Computed values

r2SCAN meta-GGA predicts that wurtzite GaN with Ti on 18.8% of the cation sites and compensating vacancies on 6.25% of the cation sites (stress-free, one quasi-random Ga36Ti9N48 cell) (remark: not checked against measurements) has a static dielectric tensor component ε11 = ε22 at constant strain (3 ∥ c) of 10.62 and a static dielectric constant parallel to c at constant strain, ε∥^S of 12.70.